Calculated properties

## (2×1)-O on Mo(110), 0.5 ML, threefold hollow adsorption, band of the rock of CH3 bonded to N (mixed with the antisymmetric N-C stretch of CH3 bonded to N; the 3rd highest in wavenumber of 4 such; 2 modes per cell) at the reacting site after the step SiMe3(NMe2) → SiMe3* + NMe2*, 1.1 nm² supercell
r²SCAN+rVV10 results
remark: such values missed their lab check in r2SCAN+rVV10; the product may have lower forms
intensity-weighted mean harmonic frequency: 1097 cm^-1

## clean Si₀.₅Ge₀.₅(001)(2×1), band of the twist of SiH2 bonded to two Si (mixed with the wag of SiH2 bonded to two Si; rock of SiH3 bonded to Si; one mode per cell) at the reacting site after the step Si2H6(g) → Si2H5* + H* (at the two atoms of one dimer (bare Si and bare Si)), 2.5 nm² supercell
rev-vdW-DF2 results
remark: the product may have lower forms
band position (harmonic approximation): 648 cm^-1

## Q³ α-cristobalite SiO₂(101) surface (4.9 SiOH nm⁻²), band of the O-H stretch of hydrogen-bonded OH bonded to Si (one mode per cell) at the reacting site after the step Ta-O-H* + HfCl4 → Ta-O-HfCl3* + HCl (earlier: TaCl5 binds at O-H and loses Cl as HCl, then H2O replaces the grafted group's Cl with OH, releasing HCl (four times)), 1.6 nm² supercell
rev-vdW-DF2 results
remark: such values missed their lab check in r2SCAN+rVV10; the product may have lower forms
band position (harmonic approximation): 3346 cm^-1

## β-Si3N4(0001) with 6.0 NH2 and 6.0 NH per nm², band of the symmetric Si-O stretch of O bonded to C and Si (mixed with the Si-C stretch of CH2 bonded to C and Si; skeletal bend at Si bonded to C, N and two O; the higher in wavenumber of 2 such; one mode per cell) at the reacting site after the step N-H* + Si(nPr)(OMe)3 → N-Si(nPr)(OMe)2* + MeOH, 1.5 nm² cell
DFT-PBEsol results
remark: such values missed their lab check in r2SCAN+rVV10; the product may have lower forms
band position (harmonic approximation): 746 cm^-1

## adsorbate-free Ge(100) with tilted dimers in a p(2×2) arrangement, band of the torsion of CH3 bonded to N (mixed with the skeletal bend at Hf bonded to two Ge and three N; 4 modes per cell) at the reacting site after the step Hf(NMe2)4 → Hf(NMe2)3* + NMe2*, 1.3 nm² supercell
r²SCAN+rVV10 results
remark: the product may have lower forms
intensity-weighted mean harmonic frequency: 328 cm^-1
harmonic vibrational frequency upon H-to-D isotopic substitution: 278 cm^-1

## wurtzite AlN (P63mc), Li on Al's site next to interstitial H, charge +1, Cs symmetry, local vibrational mode: the only one, mainly a stretch of N-H
DFT (r2SCAN) results
remark: the ground state's spin is unsure
harmonic wavenumber ν̃: 3474 cm^-1
harmonic vibrational frequency of the deuterated defect (H → D): 2530 cm^-1
harmonic frequency ω with nitrogen-15 substituted for one nitrogen-14 atom at a distance of 1.02 Å from the defect's hydrogen: 3467 cm^-1

## 4H-SiC (P63mc), interstitial C next to interstitial C, 4H polytype, charge +1, Cs symmetry, local vibrational mode: the 2nd highest of 4, shared by the defect's C and C
RPBE at r²SCAN's lattice results
harmonic wavenumber ν̃: 1309 cm^-1

## θ-aluminium oxide (C2/m), Mg_Al–Si_Al pair, charge 0, C1 symmetry, local vibrational mode: the only one, mainly a stretch of O-Si
HSE06 at r²SCAN's lattice results
remark: its lab check passed, but had no case like this; may lie within the host's longitudinal optical band
harmonic wavenumber ν̃: 1006 cm^-1

## hydroxylated monoclinic HfO₂(1̄11) with terminal and bridging OH densities of 2.3 and 2.3 nm⁻² respectively, band of the bend of OH bonded to two Hf (the 3rd highest in wavenumber of 3 such; one mode per cell) at the reacting site after the step O-H* + Si2Cl6 → O-Si(SiCl3)Cl2* + HCl (SiCl3 = trichlorosilyl), 1.3 nm² supercell
DFT-PBEsol results
remark: such values missed their lab check in r2SCAN+rVV10; the product may have lower forms; less sure, as it couples to atoms that were held
band position (harmonic approximation): 940 cm^-1

## pristine W(110) slab, band of the symmetric C-H stretch of CH3 bonded to C (2 modes per cell) at the reacting site after the step Ru(dmbd)(CO)3 → Ru(dmbd)(CO)2* + CO* (dmbd = 2,3-dimethylbutadiene), 1.1 nm² supercell
DFT-PBEsol results
remark: such values missed their lab check in r2SCAN+rVV10; the product may have lower forms
intensity-weighted mean harmonic frequency: 2927 cm^-1

## cubic scandium(III) oxide (Ia3̄), Al_Sc–N_O pair, charge +4, C1 symmetry, local vibrational mode: the 6th highest of 6 found about its light atoms
DFT (r2SCAN) results
remark: its lab check passed, but had no case like this; may lie within the host's longitudinal optical band
harmonic wavenumber ν̃: 729 cm^-1
harmonic vibrational frequency with the defect's ¹⁴N replaced by ¹⁵N: 727 cm^-1

## pristine Al(111) slab, band of the C-H stretch of CH bonded to two C and Ru (5 modes per cell) at the reacting site after the step RuCp2 → Ru(C5H5)* + C5H5*, 1.1 nm² supercell
rev-vdW-DF2 results
remark: such values missed their lab check in r2SCAN+rVV10; the product may have lower forms
intensity-weighted mean harmonic frequency: 3143 cm^-1